First-principles data

Crystal & Space group & Case & Method & Remark & Result & observed \\
\hline
B2 Co2 Sc1 & Fddd & - & WC & - & density of states within about 0.2 eV of the Fermi level 0.567 states/eV per atom & - \\
ZrZnSn2 & P4/mmm & - & HSE06 & - & volume 21 Å³ per atom & - \\
pseudobrookite-type Al2TiO5 & - & - & r²SCAN & - & mean electronic relative permittivity 3.851; long-wavelength refractive index (mean over directions) 1.962 & refractive index = 2.06 (at 589 nm, greatest principal value) \\
Al4 B1 Ga1 P6 & Cm & - & PET-MAD-S 1.6 (machine-learned potential) & - & volume 19 Å³ per atom & - \\
F1 H4 K5 & R-3m & [0001]–[11-20] shear strain: +1.2% & r2SCAN+D3(BJ) & - & energy relative to the unstrained cell 0.143 meV/atom; shear stress 0.182 GPa & - \\
Lu2YAlO6 & R-3 & - & r²SCAN & - & energy of formation -3.6 eV per atom & - \\
Al2 S4 Sr1 & I422 & - & PBEsol & - & calculated smallest direct gap 3.802 eV & - \\
Ga2 Ge2 In2 Se5 Te1 & Amm2 & - & HISS & doubtful: the cell and its end members may not have kept one structure & energy of mixing from InGeGaTe3 and InGeGaSe3 in the I4mm structure -7.486 meV/atom & - \\
CuAu-ordered Ga0.5Al0.5As & - & - & PBEsol on HSE06 bands+SOC & - & electron mobility at 300 K (mean over directions) 1378 cm²/(V s); electron mobility at 300 K (in the basal plane) 1325 cm²/(V s); electron mobility at 300 K (along c) 1483 cm²/(V s); hole mobility at 300 K (mean over directions) 227.4 cm²/(V s); hole mobility at 300 K (in the basal plane) 226.1 cm²/(V s); hole mobility at 300 K (along c) 230.2 cm²/(V s) & - \\
Cs3F2I & P-3m1 & - & r2SCAN+SOC & - & volume 35 Å³ per atom & - \\
SrMgIn2 & Fm-3m & - & PBEsol & - & volume 27 Å³ per atom & - \\
HfZrTaCu & I4/mmm & - & HSE06 & - & bulk modulus 133 GPa & - \\
In2 Na2 S3 Se1 & C2 & - & PET-MAD-S 1.6 (machine-learned potential) & without LO-TO splitting & top optical phonon 330 cm⁻¹ & - \\
BaSrCa2Pt & P4/mmm & - & HSE06 & doubtful: it includes the strain energy of another functional's geometry & energy of formation -0.4 eV per atom & - \\
Ag2 Hg1 O1 Si1 Te3 & Cm & - & r²SCAN & - & energy of formation -0.4 eV per atom & - \\
Al6 Co1 Ir2 Nb2 Ti1 & Cmmm & - & PBEsol & - & bulk modulus 174 GPa & - \\